[PET-MAD-S 1.6 (machine-learned potential)] monoclinic ScTi7As8 (scandium titanium arsenide) (Cm): Hill-averaged shear modulus G_H = 73.07 GPa, isotropic Young's modulus in the Voigt–Reuss–Hill (VRH) scheme = 178.5 GPa, largest normal-mode wavenumber at the simulation cell's Brillouin-zone center = 292.9 cm⁻¹, mixing enthalpy with respect to P63/mmc ScAs and P63/mmc TiAs = 13.13 meV atom⁻¹, Voigt-Reuss-Hill Poisson ratio ν_VRH = 0.222, longitudinal sound speed in the polycrystalline material = 5.966 km/s
[optB88-vdW] CdPbP2 (I-42d): Hill-averaged shear modulus G_H = 22.93 GPa, isotropic Young's modulus in the Voigt–Reuss–Hill (VRH) scheme = 59.66 GPa, C11 = 69.09 GPa, C12 = 40.96 GPa, C13 = 40.16 GPa, C33 = 69.51 GPa